[r2SCAN+SOC] RuIr₅(110) slab (space group P4/mmm), 7.6 Å film: computed bandgap energy = 0.00 eV
[HISS] AuCoO₂ (space group R3̄m): computed bandgap energy = 1.84 eV
[DFT (PBEsol)] Fr₃CsH₄O₄ (space group P1): formation enthalpy = -1.31 eV per atom
[r2SCAN meta-GGA] Sc5Ag4Zn (space group P4/mmm), (101) surface, 9.9 Å film: DOS within ~0.2 eV of EF = 0.919 states/eV per atom
[r2SCAN+SOC] Ir4PtCu (space group Amm2): DOS within ~0.4 eV of EF = 1.134 states/eV per atom
[r2SCAN+rVV10] stannite Ag₂CdSnS₄, lead replacing tin, 1 in 4: computed widest DOS gap near the Fermi level EF = 0.259 eV, computed energy of the lowest unoccupied state relative to the highest occupied state = 0.259 eV
[mBEEF] Mg₈In₃(001) slab (space group C2/m), 11.1 Å film: electron work function = 3.55 eV
[HSE06 hybrid DFT] VW₂GeSi₅ (space group Fmm2): DOS within ~0.2 eV of EF = 0.267 states/eV per atom